Calculated properties

1. amorphous SiO2 with 4.1 OH per nm², etch step (*O)3SiF + H2O(g) → (*O)2SiF(OH) + *OH (H2O breaking the Si-O back bond), at a site where one Si atom starts bonded to F at 1.58, O at 1.60, O at 1.61, O at 1.64 Å, 1.45 nm² cell: r2SCAN+rVV10 (remark: one patch of a glass that a learned potential made; one site of one small amorphous model; the reference surface relaxed to a lower form; the surface is metastable, as it has a lower form) bond length of the newly formed Si–O bond in the product state 1.62 angstrom, bond length of the newly formed O–H bond in the product state 0.98 angstrom